Task: estimate the transition-state theory on r2SCAN+rVV10 (no better than guessing on published processes) result for the initial uptake of HfCl4 after the inhibitor butyl(dimethylamino)dimethylsilane (100 Pa; a layer with a one-molecule gap in each cell wherever it stays) on clean W(110) vs. a-Si$_{3}$N$_{4}$ bearing 4.3 NH$_{2}$/nm² and 4.3 NH/nm² (under 10 Pa of precursor) (remark: this method missed its lab check on sticking probabilities; first steps on ideal surfaces, not a film's selectivity; one patch of a glass that a learned potential made; the slab has a lower form; this approach missed its lab check on selectivity; uptake on Si3N4 may be too high; uptake on W(110) is rough).
Answer: log10 of the W(110)/Si$_{3}$N$_{4}$ uptake rate ratio at 150 °C -0.2, log10 of the W(110)/Si$_{3}$N$_{4}$ uptake rate ratio at 250 °C -0.7 and log10 of the W(110)/Si$_{3}$N$_{4}$ uptake rate ratio at 350 °C -1.2